Ga3PAs2 in Pmm2, (100) plane strained biaxially by +3%, remaining dimensions unchanged by GGA-PBEsol (remark: doubtful: the gap is so narrow that the bands may be inverted) -> hole conductivity effective mass (directional harmonic mean) 0.056 m0
Ba2CaMoO6 in Fm-3m, +3% biaxial strain in the (001) plane by SCAN (remark: doubtful) -> hole conductivity effective mass (directional harmonic mean) 1.898 m0